When B2 ScMg (non-spin-polarized) is calculated with r2SCAN, the modulus of elasticity in shear is 33 GPa and the E is 82 GPa. We ran r2SCAN on YbAuSb (P6₃mc) and found that its density is 11.30 g/cc, its cohesive energy E_c is 3.57 eV atom⁻¹ and its DOS at the Fermi level is 0.15 per eV per atom. When RbLuV₂O₇ (R3) is calculated with r2SCAN, the net magnetic moment μ is 0.00 μ_B/atom. When Ra2AgO3 (P-1) is calculated with r2SCAN (remark: the magnetic order is undecided), the net magnetic moment μ is 0.00 μ_B/atom.